DFT results

As1 Ga1 In1 P1 (P2); HSE06; computed largest gap near E$_{F}$ 1.187 eV; computed gap between the highest occupied and lowest unoccupied levels 1.187 eV
Be1 Cr1 S7 Y3 (P6$_{3}$), neutral interstitial copper (Cu$_{\mathrm{i}}$), 24 atoms per supercell; SCAN0 (remark: not the ground state; doubtful: the moment doesn't fit the electron count, so bands are partly filled on this k-mesh); computed largest gap near E$_{F}$ 1.369 eV; computed gap between the highest occupied and lowest unoccupied levels 0.000 eV; net magnetic moment of the simulation cell (spin only) 6 Bohr magnetons; highest spin magnetic moment among all atomic sites 3.023 Bohr magnetons